The etch step (*Ge)SiCl3 + *Si-Cl → *Ge-*Si + SiCl4(g), where the two that stay were already bonded before the step (SiCl4 leaving, with a neighbour's Cl; once the site has reacted with 2 Cl2; Ge in place of two of the site's Si neighbours) on Si(100)-(2×1) passivated with one Cl per dimer atom (two per dimer) (surface unit cell of 1.18 nm²) was studied in transition-state theory on HSE06-D3(BJ)//r²SCAN+rVV10 (remark: r2SCAN+rVV10 missed its lab check on barriers; includes the strain of a crowded layer), where its base-10 logarithm of the rate constant over the barrier, in s⁻¹, at 25 °C equals 6.0, its base-10 logarithm of the rate constant over the barrier, in s⁻¹, at 250 °C equals 9.3 and its base-10 logarithm of the rate constant over the barrier, in s⁻¹, at 600 °C equals 11.0.
Within r2SCAN meta-GGA, an O atom (bonded to 1 Ga and 3 Zn; 3.16 Å from the defect) at an O vacancy holding two H (charge 0; as two H on metals; the missing O was bonded to 2 Ga and 1 Zn; nearest metals Ga at 2.0 Å, Zn at 2.0 Å, Ga at 2.3 Å, Ga at 3.2 Å and Ga at 3.2 Å) in amorphous Ga-Zn-O with Ga:Zn = 2:1 (remark: not checked against measurements; a learned potential made the glass; with the core hole its sign may differ) is found to have an O 1s binding energy shift in the initial-state approximation, relative to the O mean in the pristine film of 0.48 eV and an initial-state oxygen 1s core-electron binding energy minus that of the same atom without the defect of 0.00 eV.
the reaction Ir(C2H4)(Cp)* → Ir(Cp)* + C2H4* on Ir(111) was studied in harmonic transition-state theory on RPBE//rev-vdW-DF2 (remark: an adsorbate's ring lies on the surface, and has nearly left its metal; the barrier may be far too high, as the path may not begin at the reactant's lowest pose), where its decadic logarithm of the forward rate coefficient in s⁻¹ at 200 °C equals 6.2, its decadic logarithm of the forward rate coefficient in s⁻¹ at 300 °C equals 7.6 and its decadic logarithm of the forward rate coefficient in s⁻¹ at 400 °C equals 8.5.
Within detailed balance with unit sticking on RPBE//rev-vdW-DF2, adsorbed SiH3CH3 on Si–Ti-terminated C54-TiSi2(131) (lattice constants ordered a < b < c) (remark: the same calculation in rev-vdW-DF2 missed its lab check on binding energies) is found to have a log10 k_des (s⁻¹) at 200 °C of 12.7, a log10 k_des (s⁻¹) at 300 °C of 13.3 and a log10 k_des (s⁻¹) at 400 °C of 13.7.